Calculations on the reaction WF6 → WF5* + F* (dissociative adsorption) on clean TiN(100) (slab model with a 1.16 nm² lateral cell) with r²SCAN+rVV10 (remark: its electronic state is in doubt) yield a R(W-F) in the transition-state geometry, bond broken of 2.82 angstrom and a lower bound on the imaginary mode frequency at the first-order saddle point of 134 cm^-1.